Computed values

α-quartz SiO$_2$ [P3$_2$21, no. 154], C$_{\mathrm{Si}}$–Hf$_{\mathrm{Si}}$ complex, charge +1, C1 symmetry, local vibrational mode: the highest of 2, mainly a stretch of O-C / r2SCAN meta-GGA (remark: its lab check passed, but had no case like this) / harmonic wavenumber: 1587 cm-1 / harmonic wavenumber (¹³C in place of ¹²C at the defect's C): 1545 cm-1 / harmonic wavenumber (¹⁸O in place of ¹⁶O at an O 1.25 Å from the defect's C): 1566 cm-1
bare beta-Si$_3$N$_4$ (0001), band of the C-H stretch of CH3 bonded to N (the 3rd highest in wavenumber of 3 such; one mode per cell) at the reacting site after the step Hf(NEtMe)4 → Hf(NEtMe)3* + NEtMe*, cell area 1.5 nm² / rev-vdW-DF2 (remark: such values missed their lab check in r2SCAN+rVV10; the product may have lower forms) / harmonic wavenumber: 2583 cm-1
otherwise hydrogen-covered silicon (111) face, band of the Si-P stretch of PH2 bonded to Si (mixed with the motion of the slab's own bonds; one mode per cell) at the reacting site after the step PH3(g) → PH2* + H* (at two neighbouring top atoms (bare Si and bare Si)), cell area 1.2 nm² / rev-vdW-DF2 (remark: the product may have lower forms) / harmonic wavenumber: 443 cm-1
hydroxylated m-HfO$_2$(-111) with 2.3 terminal and 2.3 bridging OH groups per nm², loss peak (mostly the O-H stretch of weakly hydrogen-bonded OH bonded to Hf) in the infrared difference spectrum (after less before, reacting groups only, field normal to the surface, 20 cm-1 line width) of the step (O)2HfCl2* + H2O → (O)2HfCl(OH)* + HCl (earlier: HfCl4 binds at O-H and loses Cl as HCl, then the grafted group loses Cl as HCl to another O-H), cell area 1.3 nm² / r²SCAN+rVV10 (remark: such values missed their lab check in r2SCAN+rVV10; the product may have lower forms) / harmonic wavenumber: 3740 cm-1
(0001)-oriented α-Al$_2$O$_3$ with a hydroxylated surface (15.3 bridging OH sites/nm²), band of the Si-H stretch of SiH2 bonded to Cl and O (2 modes per cell) at the reacting site after the step O-H* + SiH2Cl2 → O-SiH2Cl* + HCl, cell area 1.4 nm² / DFT (PBEsol) (remark: such values missed their lab check in r2SCAN+rVV10; the product may have lower forms) / harmonic wavenumber (intensity-weighted mean): 2149 cm-1
m-ZrO$_2$, point defect C$_{\mathrm{O}}$, charge +3, at a 3-fold site of O, C1 symmetry, local vibrational mode: the highest of 2 / HSE06 at r²SCAN's lattice (remark: its lab check passed, but had no case like this) / harmonic wavenumber: 1082 cm-1
bixbyite In2O3 [Ia-3], N on O's site next to Si on In's site, charge +3, C1 symmetry, local vibrational mode: the 3rd highest of 6 / PBEsol at r²SCAN's lattice (remark: its lab check passed, but had no case like this) / harmonic wavenumber: 721 cm-1
4H-SiC, C$_{\mathrm{Si}}$–v$_{\mathrm{Si}}$ complex, 4H polytype, charge -1, Cs symmetry, local vibrational mode: the highest of 3, mostly of atoms other than the defect's C, in a phonon gap / RPBE at r²SCAN's lattice (remark: its lab check passed, but had no case like this; the ground state's spin is unsure) / harmonic wavenumber: 707 cm-1
gaseous HfI3, name: hafnium triiodide / ωB97X-D3(BJ) / harmonic wavenumber (mode 1 of 6 in ascending order): 33 cm-1 / harmonic wavenumber (mode 2 of 6 in ascending order): 40 cm-1 / harmonic wavenumber (mode 3 of 6 in ascending order): 42 cm-1 / harmonic wavenumber (mode 4 of 6 in ascending order): 172 cm-1 / harmonic wavenumber (mode 5 of 6 in ascending order): 236 cm-1 / harmonic wavenumber (mode 6 of 6 in ascending order): 236 cm-1